Computed values

Formula	System	Method	Remark	ΔE$_{TS}$ relative to the clean surface (gas-phase reference for both) [eV]
reaction MoO$_{2}$(acac)2* → MoO(acac)2* + O* on Mo(110) precovered with 14.3 Zn per nm²	1.75 nm² cell, acac: acetylacetonate	rev-vdW-DF2	this method missed its lab check on clean surfaces' barriers; it binds differently on the clean surface	5.48
H abstraction from CH$_{3}$CH(CH$_{3}$)OH* forming CH$_{3}$CH(CH$_{3}$)O* and H* on Rh(111) functionalized with 1.9 acac per nm²	1.57 nm² cell, acac: acetylacetonate	RPBE//rev-vdW-DF2	the barrier may be too high, as the path starts above the reactants' lowest state; the clean surface's cell may differ in width	0.48
CH$_{3}$CH$_{2}$OH* → CH$_{3}$CH$_{2}$O* + H* on Ru(0001) precovered with 1.3 hfac nm⁻²	1.59 nm² cell, hfac: hexafluoroacetylacetonate	rev-vdW-DF2	this method missed its lab check on clean surfaces' barriers; the barrier may be too high, as the path starts above the reactants' lowest state; the clean surface's cell may differ in width	-0.02
the reaction CH3CH2I* → CH2CH2I* + H* on Ir(111) precovered with 1.9 hfac per nm²	1.61 nm² cell, hfac: hexafluoroacetylacetonate	RPBE//rev-vdW-DF2	the clean surface's cell may differ in width	1.13
the reaction SiH3N(CH3)2* → N(CH3)2* + SiH3* on Si-terminated C54-TiSi2(111) precovered with 3.9 (Cp) per nm²	1.82 nm² cell	rev-vdW-DF2	this method missed its lab check on clean surfaces' barriers; the layer has a lower arrangement that the search missed; the surface itself rearranges; the layer rearranges into a higher form than its reference, and a lower one may exist; getting through the layer probably has a higher barrier; it binds differently on the clean surface; the clean surface's cell may differ in width; the clean surface's value is doubtful	1.37
Al(CH$_{3}$)$_{2}$Cl_ad → Al(CH$_{3}$)Cl_ad + CH$_{3}$_ad on F-precovered RuAl(100) (Al-term., 13.0 F_ad/nm²)	1.07 nm² of surface per periodic cell	rev-vdW-DF2	this method missed its lab check on clean surfaces' barriers; the barrier may be too high, as the path starts above the reactants' lowest state; the surface itself rearranges; the layer rearranges into a higher form than its reference, and a lower one may exist; it binds differently on the clean surface	0.23
surface step SiH$_{4}$* + Cl* → SiH$_{3}$* + HCl* on the Si-terminated Mo$_{3}$Si(110) surface carrying 8.9 preadsorbed Cl per nm²	1.35 nm² of surface per periodic cell	rev-vdW-DF2	this method missed its lab check on clean surfaces' barriers; the layer rearranges into a higher form than its reference, and a lower one may exist; it binds differently on the clean surface	3.08
Co(CH$_{2}$CHCH$_{2}$)(CO)$_{3}$* → Co(CO)$_{3}$* + CH$_{2}$CHCH$_{2}$* on the (100) face of CoSi, Co/Si-terminated, with 5.1 I nm⁻² preadsorbed	1.56 nm² of surface per periodic cell	r2SCAN+rVV10//rev-vdW-DF2	the same calculation in rev-vdW-DF2 missed its lab check on clean surfaces' barriers; the slab's lower magnetic state isn't used; it binds differently on the clean surface	1.39